First-principles data

Crystal & Theory & Remark & DC dielectric constant \\
\hline
Zr$_{0.58}$La$_{0.3}$Si$_{0.12}$O$_x$ glass & r²SCAN & a learned potential made the glass & 23.1 \\
Sn–Sb–Se glass (5 at.% Sn, 17 at.% Sb and 78 at.% Se) & r²SCAN & a learned potential made the glass & 13.7 \\
Hf$_{0.75}$Ti$_{0.16}$Sr$_{0.09}$O$_x$ glass & r²SCAN & a learned potential made the glass & 18.6 \\
Al$_{0.57}$Zn$_{0.19}$Na$_{0.14}$Si$_{0.1}$O$_x$ glass & r²SCAN & a learned potential made the glass & 8.30 \\
hafnium tellurium oxide glass (Hf/(Hf+Te) = 0.1) & r²SCAN & a learned potential made the glass & 20.6 \\
amorphous Ge31As22S26Se21 & r²SCAN & a learned potential made the glass & 11.9 \\
Si-Al-O-N glass (cation ratio Si:Al = 58:42, N/(N+O) = 0.18) & r²SCAN & a learned potential made the glass & 6.16 \\
Al$_{0.75}$Hf$_{0.15}$Sr$_{0.1}$O$_x$ glass & r²SCAN & a learned potential made the glass & 9.91 \\
amorphous Ge23In5Te72 & r²SCAN & a learned potential made the glass & 26.5 \\
Si-Y-Al-O-N glass (cation ratio Si:Y:Al = 76:17:7, N/(N+O) = 0.62) & r²SCAN & a learned potential made the glass & 10.5 \\
zirconium hafnium silicon oxide glass (Hf/(Zr+Hf+Si) = 0.19, Si/(Zr+Hf+Si) = 0.08) & r²SCAN & a learned potential made the glass & 22.0 \\
amorphous Si53Ca47 oxynitride with 37% N & r²SCAN & a learned potential made the glass & 10.8 \\
Ge–Sb–Se glass (31 at.% Ge, 14 at.% Sb and 55 at.% Se) & r²SCAN & a learned potential made the glass & 20.6 \\
SnZnAlGaO$_x$ glass (Sn:Zn:Al:Ga = 77:10:8:5) & r²SCAN & a learned potential made the glass & 13.7 \\
indium tin gallium oxide glass (In$_{0.64}$Sn$_{0.24}$Ga$_{0.12}$O$_{1.62}$) & r²SCAN & a learned potential made the glass & 15.6 \\
SiBO$_x$ glass (Si:B = 87:13) & r²SCAN & a learned potential made the glass & 3.68 \\
Hf$_{0.35}$Zr$_{0.29}$Al$_{0.2}$Si$_{0.16}$O$_x$ glass & r²SCAN & a learned potential made the glass & 15.3 \\
amorphous La38Al30Hf17Nb15 oxide & r²SCAN & a learned potential made the glass & 18.3 \\
Zr$_{0.42}$Ti$_{0.38}$Al$_{0.2}$O$_x$ glass & r²SCAN & a learned potential made the glass & 22.8 \\
Si$_{0.55}$Mg$_{0.19}$Zr$_{0.15}$Al$_{0.11}$O$_x$ glass & r²SCAN & a learned potential made the glass & 7.61 \\
Bi$_{0.58}$Pb$_{0.42}$O$_x$ glass & r²SCAN & a learned potential made the glass & 22.5 \\
In$_{0.31}$Ga$_{0.25}$Al$_{0.24}$Sn$_{0.2}$O$_x$ glass & r²SCAN & a learned potential made the glass & 12.4 \\
Sn$_{0.51}$Ga$_{0.49}$O$_x$ glass & r²SCAN & a learned potential made the glass & 14.1 \\
Si-O-N glass (N/(N+O) = 0.17) & r²SCAN & a learned potential made the glass & 4.42 \\
lutetium lanthanum aluminum oxide glass (La/(Lu+La+Al) = 0.39, Al/(Lu+La+Al) = 0.11) & r²SCAN & a learned potential made the glass & 19.0 \\
Sn$_{0.56}$Si$_{0.23}$In$_{0.21}$O$_x$ glass & r²SCAN & a learned potential made the glass & 12.6 \\
Al-Si-Zr-O-N glass (cation ratio Al:Si:Zr = 56:29:15, N/(N+O) = 0.33) & r²SCAN & a learned potential made the glass & 10.3 \\
Si$_{0.57}$Al$_{0.3}$Ca$_{0.13}$O$_x$ glass & r²SCAN & a learned potential made the glass & 6.46 \\
hafnium silicon germanium tellurium oxide glass (Si/(Hf+Si+Ge+Te) = 0.09, Te/(Hf+Si+Ge+Te) = 0.08, Ge/(Hf+Si+Ge+Te) = 0.05) & r²SCAN & a learned potential made the glass & 17.2 \\
amorphous La61Al39 oxynitride with 5% N & r²SCAN & a learned potential made the glass & 19.4 \\
Si-Al-Mg-B-O-N glass (cation ratio Si:Al:Mg:B = 61:15:13:11, N/(N+O) = 0.46) & r²SCAN & a learned potential made the glass & 7.31 \\
germanium-tellurium glass (25 at.% Ge and 75 at.% Te) & r²SCAN & a learned potential made the glass & 34.1 \\